DFT results

compound & symmetry & system & theory & result \\
\hline
K2NaP & P63/mmc & - & r2SCAN+rVV10 & net magnetic moment μ 0.00 μ_B/atom \\
WSe2 grown at 600 °C with anion share 0.7, incorporating 30% WS2 and 10^19.7 tantalum atoms per cm³ & - & - & VASP (PBEsol with hybrid band edges) & log₁₀(p/cm⁻³) 18.62; chemical-potential supersaturation -0.304 eV \\
monoclinic ScOF & P21/c & - & r2SCAN & formation enthalpy -4.09 eV atom⁻¹ \\
hexagonal MgCr2Te3 & P6_3/mmc & - & r2SCAN & site magnetic moment (max.) 3.84 Bohr magnetons; magnetisation μ0M 0.63 T; abs((N_↑ − N_↓)/(N_↑ + N_↓)) at EF 100 %; energy change from FM to the most stable non-FM ordering 27 meV per magnetic atom \\
Ni2Ge & Pnma & (101) surface, no spin & r2SCAN & surface energy 1.54 J m⁻² \\
rock-salt SnAs & - & - & PBE & formation enthalpy -0.06 eV atom⁻¹ \\
cubic Ba2BiMgO6 & Fm-3m & - & r2SCAN & site magnetic moment (max.) 0.17 Bohr magnetons; magnetisation μ0M 0.08 T; abs((N_↑ − N_↓)/(N_↑ + N_↓)) at EF 100 %; energy change from FM to the most stable non-FM ordering 8 meV per magnetic atom \\
tetragonal TiGe3O8 & P-4m2 & - & r2SCAN+rVV10 & electron band mass 0.58 mₑ \\